crystal, symmetry, case, functional, binding energy of a single interstitial B atom [eV], relaxation volume of one B interstitial [Å³], ΔM_tot of the cell on adding one B atom [Bohr magnetons]
Zn2HgO3, Fdd2, interstitial B atom, r2SCAN, 2.79, 14.0, 0.00